Calculated properties

compound	functional	remark	result
P-3m1 SnSe2(0001) covered by P63/mcm Ti5Si3(0001)	r2SCAN+rVV10	-	minimum interfacial distance 2.47 Å; interface dipole Δ -2.39 eV
RuZn3 on 6H-SiC(0001)	r²SCAN	-	interface energy per unit area 1.31 J/m²
Im-3m Fe(100) covered by I4/mmm MoSi2(001)	r2SCAN+rVV10	-	work of separation W_sep 4.17 J/m²; minimum interfacial distance 2.23 Å; work function difference (MoSi2 minus Fe) 0.77 eV
Pmn21 TaIrTe4(001) on P63/mmc Ta4AlC3(0001)	r2SCAN+rVV10	-	work of separation W_sep 1.64 J/m²; minimum interfacial distance 2.67 Å; work function difference (TaIrTe4 minus Ta4AlC3) -0.62 eV
Ru-terminated caesium chloride-structured RuSi(111) with a Bi(0001) overlayer	r2SCAN+rVV10	-	work of separation W_sep 1.93 J/m²; contact angle 0 deg; separation between the metal and substrate slabs 1.42 Å
BaTiO3/SrSnO3 interface on BaTiO3(001)	a dielectric-dependent hybrid + SOC	this method failed a lab check: barrier for electrons	CBO (SrSnO3 relative to BaTiO3) 0.338 eV
P63mc InN(11-20)/Pm-3m RbMnF3(100) heterojunction	r2SCAN+rVV10 with HSE06 band edges	-	VBO (InN relative to RbMnF3) 1.03 eV; CBO (InN relative to RbMnF3) -3.77 eV
AlSb0.3125P0.6875/Ga0.5Al0.5As interface on Ga0.5Al0.5As(001)	HSE06 + SOC	-	CBO (Ga0.5Al0.5As relative to AlSb0.3125P0.6875) 0.399 eV; VBO (AlSb0.3125P0.6875 relative to Ga0.5Al0.5As) 0.116 eV; calculated energy gap of AlSb0.3125P0.6875 1.440 eV; calculated energy gap of Ga0.5Al0.5As 1.955 eV